Crystal & Symmetry & System & Functional & Remark & Density of states within about 0.2 eV of the Fermi level [states/eV per atom] \\
\hline
CuRh & R-3m, rhombohedral & keeping the PtCu lattice & HSE06 & doubtful: the cells may be in different spin or electronic states, so their differences needn't come from the stated change & 0.517 \\
GaAu$_{5}$Sb & P4/mmm, tetragonal & - & r2SCAN & - & 0.256 \\